Ag$_2$ZnSnTe$_4$ in Ama2, no. 40 by PBEsol → heat of formation -0.11 eV per atom
Ga$_5$N$_2$As$_3$ in Imm2, no. 44 by PET-MAD-S 1.6 (machine-learned potential) → heat of formation -0.28 eV per atom